Calculated properties

RuSi [Pm-3m, cubic], titanium diffusing interstitially by DFT-r2SCAN => magnetic moment of Ti (in the lowest state) 0 μB, relaxation volume (in the lowest state) 27.8 Å³, shortest Ti-Ru distance (in the lowest state) 2.60 Å, shortest Ti-Si distance (in the lowest state) 2.71 Å